Compound & System & Theory & Remark & Reaction barrier measured from the adsorbed reactant [eV] \\
\hline
reaction HCO(a) → CO(a) + H(a) on PtSi(011), Si termination, b < a < c axis convention & - & r2SCAN+rVV10//rev-vdW-DF2 & the same calculation in rev-vdW-DF2 missed its lab check & 0.85 \\
decomposition of chemisorbed or physisorbed CH$_2$C(N)NH to surface-bound CH$_2$C(N)N and H on Ni/Si-terminated NiSi(111) & - & r2SCAN+rVV10//rev-vdW-DF2 & the same calculation in rev-vdW-DF2 missed its lab check; the surface itself rearranges & 1.41 \\
reaction Ru(EtCp)(dmpd)* → Ru(EtCp)* + dmpd* on Ru(0001) precovered with 1.3 dmpd per nm² & 1.59 nm² cell, dmpd: 2,4-dimethylpentadienyl & optB88-vdW//rev-vdW-DF2 & the same calculation in rev-vdW-DF2 missed its lab check on clean surfaces' barriers; only an estimate, as no saddle converged & 1.20 \\
Cl loss from Ta(NH)Cl$_4$* to give Ta(NH)Cl$_3$* and Cl* on the N-terminated (10$\bar{1}$1) facet of epsilon-TaN & - & rev-vdW-DF2 & this method missed its lab check; a bond is so stretched that an adsorbate may be little more than its pieces; the path may not begin at the reactant's pose & 0.05 \\
CO$_2$(a) → CO(a) + O(a) on the Mo(110) surface with a preadsorbed carbon density of 5.3 atoms/nm² & supercell area of 1.12 nm² & r2SCAN+rVV10//rev-vdW-DF2 & the same calculation in rev-vdW-DF2 missed its lab check on clean surfaces' barriers; the surface itself rearranges; the layer has a lower arrangement that the search missed & 0.62 \\
the reaction SiBr2I* → SiBrI* + Br* on Si-terminated HfSi(210) (axes b < c < a) & - & optB88-vdW//rev-vdW-DF2 & the same calculation in rev-vdW-DF2 missed its lab check & 0.06 \\
Ta(C$_2$H$_5$)(CH$_3$)$_3$Cl(ads) → Ta(C$_2$H$_4$)(CH$_3$)$_3$Cl(ads) + H(ads) on Al-terminated Al$_3$Ta(110) & - & rev-vdW-DF2 & this method missed its lab check; the barrier may be far too high, as the path may not begin at the reactant's lowest pose; further bonds break past the saddle & 0.86 \\
reaction Ni(CH3CH(CH2)NCHCHNCH(CH3)CH3)(iPr-dad)* → Ni(iPr-dad)* + CH3CH(CH2)NCHCHNCH(CH3)CH3* on Ni-terminated δ-Ni2Si(100) (axes b < a < c) & iPr-dad: 1,4-diisopropyl-1,4-diazabutadiene & r2SCAN+rVV10//rev-vdW-DF2 & the same calculation in rev-vdW-DF2 missed its lab check; the barrier may be too low, as DFT didn't follow the whole path & 0.44 \\
the reaction CH3O* → HCHO* + H* on Mo/Si-terminated tetragonal MoSi2(110) & - & rev-vdW-DF2 & this method missed its lab check & 1.03 \\
CNH$_2$* → NH$_2$* + C* on Al-terminated θ-CuAl$_2$(001) & - & optB88-vdW//rev-vdW-DF2 & the same calculation in rev-vdW-DF2 missed its lab check & 0.73 \\
reaction CH$_3$CH$_2$C(a) → CH$_3$CHC(a) + H(a) on IrSi(011), Si termination, b < a < c axis convention & - & r2SCAN+rVV10//rev-vdW-DF2 & the same calculation in rev-vdW-DF2 missed its lab check & 0.89 \\
SiH$_3$SiH$_2$SiH$_2$(a) → SiH$_3$SiH$_2$(a) + SiH$_2$(a) at the Si-terminated NbSi$_2$(10$\bar{1}$2) surface & - & optB88-vdW//rev-vdW-DF2 & the same calculation in rev-vdW-DF2 missed its lab check & 0.41 \\
the reaction AlH* → Al* + H* on Cu(111) & - & rev-vdW-DF2 & this method missed its lab check & 0.55 \\
reaction Rh(C2H4)* → Rh* + C2H4* on Si-terminated MnP-type RhSi(011) (axes b < a < c) & - & rev-vdW-DF2 & this method missed its lab check & 1.26 \\
splitting of Ir(acac)2 adsorbed on Ir(211) into surface-bound Ir(CH$_3$C(O)CC(CH$_3$)O)(acac) and one H adatom & acac: acetylacetonate & r2SCAN+rVV10//rev-vdW-DF2 & the same calculation in rev-vdW-DF2 missed its lab check & 0.70 \\
the reaction Al(CH3)(Cp)* → Al(CH3)* + (Cp)* on Al-terminated RuAl(100) & - & r2SCAN+rVV10//rev-vdW-DF2 & the same calculation in rev-vdW-DF2 missed its lab check & 0.70 \\